[r²SCAN] Ag₃Al₄ in R-3m: volume = 16.5 Å^3/atom
[HSE] CuIn3Sb2Te2 in P-4m2: volume = 32.8 Å^3/atom
[HSE] Ba₂La₂O₅ in Cmce: volume = 17.3 Å^3/atom
[r²SCAN] Y2Rh3In in P-3m1: volume = 18.6 Å^3/atom